Q: What does r²SCANh give for monoclinic O32 Te1 Ti15 (Pm)?
A: The total magnetic moment per atom is 0.00 μB/atom.

Task: estimate the r2SCAN result for Pd6Sn5Sb (Pmn21).
Answer: theoretical density 9.52 g/cc, cohesive energy of the solid 4.11 eV per atom and DOS at the Fermi level 0.307 per eV per atom

Task: estimate the r2SCAN result for the (10-12) surface of hexagonal aluminum titanium nitride (AlTi4N3) (P63/mmc).
Answer: surface energy 2.16 J m⁻²

Task: estimate the r2SCAN result for cubic lithium magnesium titanium oxide (Li2MgTi3O8) (P213).
Answer: V/N 10.4 Å³/atom